[r2SCAN with semicore states] amorphous InGaZnO₄ cooled from the melt at 270 K/ps, O atom (bonded to 3 In and 1 Ga at 1.90 to 2.36 Å), quenched sample no. 3, free of defects (remark: such values missed their lab check; a learned potential made the glass): C_Q (e²qQ/h) of ¹⁷O = -2.87 MHz
[LAK on r2SCAN geometries] amorphous In-Ga-Zn oxide (In:Ga:Zn = 1:3:6), O atom (bonded to 1 In, 1 Ga and 2 Zn at 1.87 to 2.24 Å) (the lower in coupling of 2 such), defect-free, quenched sample 3 (remark: such values missed their lab check; a learned potential made the glass): C_Q (e²qQ/h) of ¹⁷O = -3.22 MHz
[r2SCAN] amorphous 3:1:2 indium-gallium-zinc oxide, O atom (bonded to 2 In, 1 Ga and 1 Zn at 1.83 to 2.49 Å), quenched sample no. 3, free of defects (remark: such values missed their lab check; a learned potential made the glass): C_Q (e²qQ/h) of ¹⁷O = 3.51 MHz, asymmetry parameter of the nuclear quadrupole interaction = 0.40
[HSE06 on r2SCAN geometries] amorphous 2:1:2 indium-gallium-zinc oxide, O atom (bonded to 2 In and 2 Zn; 3.20 Å from the defect) at interstitial H (charge +1; as a hydroxyl; nearest metals Zn at 2.5 Å, Zn at 2.5 Å, Zn at 2.5 Å, In at 2.6 Å and In at 2.7 Å) (remark: such values missed their lab check; a learned potential made the glass; the structure isn't a minimum in HSE06): C_Q (e²qQ/h) of ¹⁷O = -1.49 MHz
[r2SCAN] amorphous 10:1:1 indium-gallium-zinc oxide, O atom (bonded to 2 In and 1 Zn; to 3 In without the defect; 3.55 Å from the defect) at interstitial H (charge -1; as a hydroxyl; nearest metals In at 2.4 Å, In at 2.5 Å, In at 2.6 Å, In at 2.7 Å and In at 2.9 Å) (remark: such values missed their lab check; a learned potential made the glass; the structure isn't a minimum in HSE06; it may ionize in a larger cell; metals trap two of the electrons, and in HSE06 such forms are almost never as stable as charge +1; includes a lasting rearrangement of the glass): C_Q (e²qQ/h) of ¹⁷O = 4.84 MHz, asymmetry parameter of the nuclear quadrupole interaction = 0.31
[HSE06 on r2SCAN geometries] amorphous In-Ga-Zn oxide (In:Ga:Zn = 1:4:1), O atom (bonded to 2 Ga and 1 Zn at 1.87 to 2.04 Å), defect-free, quenched sample 2 (remark: such values missed their lab check; a learned potential made the glass): C_Q (e²qQ/h) of ¹⁷O = 5.89 MHz
[HSE06 on r2SCAN geometries] amorphous InGaO_x (In/Ga = 1/5), O atom (bonded to 1 In and 2 Ga; 3.40 Å from the defect) at an O vacancy (charge +2; the missing O was bonded to 3 Ga; nearest metals Ga at 2.1 Å, Ga at 2.6 Å, Ga at 2.7 Å, Ga at 3.1 Å and Ga at 3.4 Å) (remark: such values missed their lab check; a learned potential made the glass; includes a lasting rearrangement of the glass): C_Q (e²qQ/h) of ¹⁷O = 6.26 MHz
[LAK on r2SCAN geometries] amorphous 2:2:1 indium-gallium-zinc oxide, O atom (bonded to 2 In and 1 Ga; to 3 In and 1 Ga without the defect; 3.64 Å from the defect) at interstitial H (charge -1; as a hydroxyl; nearest metals Ga at 2.5 Å, In at 2.7 Å, Ga at 3.2 Å, In at 3.2 Å and Ga at 3.5 Å) (remark: such values missed their lab check; a learned potential made the glass; it may ionize in a larger cell; metals trap two of the electrons, and in HSE06 such forms are almost never as stable as charge +1; includes a lasting rearrangement of the glass): C_Q (e²qQ/h) of ¹⁷O = 4.39 MHz
[r2SCAN with semicore states] amorphous InZnO_x (In/Zn = 1/1), O atom (bonded to 1 In and 2 Zn at 1.93 to 2.04 Å), quenched sample no. 4, free of defects (remark: such values missed their lab check; a learned potential made the glass): C_Q (e²qQ/h) of ¹⁷O = 3.93 MHz
[r2SCAN] amorphous 3:1:1 indium-gallium-zinc oxide, O atom (bonded to 4 In; 3.93 Å from the defect) at interstitial H (charge +1; as a hydroxyl; nearest metals In at 2.6 Å, In at 2.7 Å, Zn at 2.9 Å, In at 2.9 Å and In at 3.1 Å) (remark: such values missed their lab check; a learned potential made the glass): C_Q (e²qQ/h) of ¹⁷O = 2.37 MHz, asymmetry parameter of the nuclear quadrupole interaction = 0.51
[LAK on r2SCAN geometries] In₂O₃ in the amorphous state, O atom (bonded to 3 In; 2.87 Å from the defect) at an O vacancy (charge 0; the missing O was bonded to 3 In; nearest metals In at 1.5 Å, In at 2.0 Å, In at 2.3 Å, In at 3.4 Å and In at 3.6 Å) (remark: such values missed their lab check; a learned potential made the glass; it may ionize in a larger cell): C_Q (e²qQ/h) of ¹⁷O = 4.90 MHz
[r2SCAN] amorphous In-Ga-Zn oxide (In:Ga:Zn = 1:3:2), O atom (bonded to 1 In and 2 Ga; 3.30 Å from the defect) at an O vacancy (charge +2; the missing O was bonded to 1 In, 1 Ga and 1 Zn; nearest metals In at 2.4 Å, Zn at 2.4 Å, Ga at 3.2 Å, Ga at 3.3 Å and In at 3.4 Å) (remark: such values missed their lab check; a learned potential made the glass; includes a lasting rearrangement of the glass): C_Q (e²qQ/h) of ¹⁷O = 5.87 MHz, asymmetry parameter of the nuclear quadrupole interaction = 0.17
[HSE06 on r2SCAN geometries] amorphous In-Ga-Zn oxide (In:Ga:Zn = 1:2:1), O atom (bonded to 1 In and 2 Ga; 2.78 Å from the defect) at an O vacancy (charge +2; the missing O was bonded to 2 Ga and 1 Zn; nearest metals Zn at 2.2 Å, Ga at 2.3 Å, Ga at 2.3 Å, Ga at 3.0 Å and Ga at 3.2 Å) (remark: such values missed their lab check; a learned potential made the glass): C_Q (e²qQ/h) of ¹⁷O = 3.83 MHz
[r2SCAN] amorphous In-Ga-Zn oxide (In:Ga:Zn = 2:1:1), O atom (bonded to 3 In and 1 Ga at 2.02 to 2.31 Å), defect-free, quenched sample 1 (remark: such values missed their lab check; a learned potential made the glass): C_Q (e²qQ/h) of ¹⁷O = 2.78 MHz, asymmetry parameter of the nuclear quadrupole interaction = 0.41
[LAK on r2SCAN geometries] amorphous 1:1:4 indium-gallium-zinc oxide, O atom (bonded to 3 In and 1 Zn; 2.92 Å from the defect) at an O vacancy (charge 0; the missing O was bonded to 4 Zn; nearest metals Zn at 1.5 Å, Zn at 1.8 Å, Zn at 1.9 Å, Zn at 3.2 Å and Zn at 3.3 Å) (remark: such values missed their lab check; a learned potential made the glass): C_Q (e²qQ/h) of ¹⁷O = 3.01 MHz
[r2SCAN] amorphous InZnO_x (In/Zn = 2/1), O atom (bonded to 2 In and 2 Zn; 3.09 Å from the defect) at an O vacancy holding one H (charge +1; as H on metal; the missing O was bonded to 2 In and 2 Zn; nearest metals In at 2.1 Å, Zn at 2.2 Å, Zn at 2.6 Å, In at 2.6 Å and Zn at 3.3 Å) (remark: such values missed their lab check; a learned potential made the glass): C_Q (e²qQ/h) of ¹⁷O = -2.05 MHz, asymmetry parameter of the nuclear quadrupole interaction = 0.84
[HSE06 on r2SCAN geometries] amorphous In-Ga-Zn oxide (In:Ga:Zn = 3:2:1), O atom (bonded to 1 In, 1 Ga and 2 Zn at 1.94 to 2.17 Å), defect-free, quenched sample 1 (remark: such values missed their lab check; a learned potential made the glass; the sign means little, as η is near 1): C_Q (e²qQ/h) of ¹⁷O = 3.63 MHz
[HSE06 on r2SCAN geometries] amorphous 1:1:2 indium-gallium-zinc oxide, O atom (bonded to 1 Ga and 2 Zn; 3.44 Å from the defect) at an O vacancy holding one H (charge -1; as H on metal; the missing O was bonded to 2 Ga and 1 Zn; nearest metals In at 1.8 Å, Zn at 2.1 Å, Ga at 2.7 Å, In at 3.0 Å and Ga at 3.1 Å) (remark: such values missed their lab check; a learned potential made the glass; it may ionize in a larger cell; metals trap two of the electrons, and in HSE06 such forms are almost never as stable as charge +1): C_Q (e²qQ/h) of ¹⁷O = 5.67 MHz
[r2SCAN] amorphous InGaO_x (In/Ga = 3/1), O atom (bonded to 2 In and 1 Ga; to 3 In and 1 Ga without the defect; 3.48 Å from the defect) at an O vacancy (charge +2; the missing O was bonded to 2 In and 1 Ga; nearest metals In at 2.5 Å, In at 2.6 Å, Ga at 2.9 Å, Ga at 3.1 Å and In at 3.5 Å) (remark: such values missed their lab check; a learned potential made the glass): C_Q (e²qQ/h) of ¹⁷O = 4.56 MHz, asymmetry parameter of the nuclear quadrupole interaction = 0.66
[HSE06 on r2SCAN geometries] amorphous In-Ga oxide (In:Ga = 1:2), O atom (bonded to 3 Ga; 2.87 Å from the defect) (the lower in coupling of 2 such) at an O vacancy (charge 0; the missing O was bonded to 2 In and 1 Ga; nearest metals Ga at 1.6 Å, In at 1.9 Å, In at 2.4 Å, Ga at 3.0 Å and Ga at 3.4 Å) (remark: such values missed their lab check; a learned potential made the glass): C_Q (e²qQ/h) of ¹⁷O = 6.44 MHz
[r2SCAN] amorphous In-Ga-Zn oxide (In:Ga:Zn = 4:1:1), O atom (bonded to 3 In and 1 Zn; 3.50 Å from the defect) at an O vacancy (charge 0; the missing O was bonded to 1 In and 2 Ga; nearest metals Ga at 1.4 Å, In at 1.9 Å, Ga at 2.0 Å, In at 3.5 Å and In at 3.6 Å) (remark: such values missed their lab check; a learned potential made the glass): C_Q (e²qQ/h) of ¹⁷O = 2.87 MHz, asymmetry parameter of the nuclear quadrupole interaction = 0.55
[HSE06 on r2SCAN geometries] amorphous 4:2:3 indium-gallium-zinc oxide, O atom (bonded to 3 In and 1 Zn; 3.45 Å from the defect) at interstitial H (charge -1; as a hydroxyl; nearest metals In at 2.6 Å, In at 2.8 Å, Zn at 2.8 Å, In at 2.9 Å and Zn at 3.0 Å) (remark: such values missed their lab check; a learned potential made the glass; it may ionize in a larger cell; metals trap two of the electrons, and in HSE06 such forms are almost never as stable as charge +1): C_Q (e²qQ/h) of ¹⁷O = -1.88 MHz